Crystal & System & Method & Remark & Result \\
\hline
Σ = 5 (310) symmetric tilt boundary about [001] in fcc copper decorated with substitutional ruthenium & 1 Ru/(0.20 nm² GB), tension ⊥ GB, T = 0 K, fixed lateral cell, 40-site bicrystal, min. width 3.6 Å, GB–GB distance 12 Å, ε vs. clean bicrystal length, tension > 0 & DFT (PBEsol) & - & normal stress σ at a strain of 0% 1.3 GPa; normal stress σ at a strain of 3% 7.0 GPa; normal stress σ at a strain of 6% 11.6 GPa; normal stress σ at a strain of 9% 15.3 GPa; normal stress σ at a strain of 12% 18.1 GPa; normal stress σ at a strain of 15% 20.3 GPa \\
Σ19 (331)[1-10] symmetric tilt grain boundary in fcc Ir & 28-site bicrystal, 2.7 Å wide at its narrowest, GBs every 13 Å, 450 eV basis cutoff, strained along the GB normal at 0 K with lateral lattice constants fixed, ε = 0 at the pristine bicrystal length, positive = tensile & DFT (PBEsol) & not fully relaxed & normal stress σ at a strain of 16.5% 24.3 GPa; normal stress σ at a strain of 18% 25.2 GPa \\